Simulation summary

Formula & Case & Theory & Remark & ⁶³Cu anisotropic hyperfine constant b (A∥ = a + 2b) [MHz] \\
\hline
rutile (TiO2) & copper incorporated on the titanium sublattice, charge +2, spin 5/2, about C1 symmetry, nucleus: Cu with 6 O at 1.95 to 1.97 Å, part of the defect and with the most spin & HSE & transition-metal guests' couplings missed their lab check; a lower, rearranged state exists; the orbital term is left out, and may be large & -4.45 \\